formula, space group, theory, ΔHf [eV atom⁻¹]
HgHCO2, C2/m, HSE06+D3, -0.68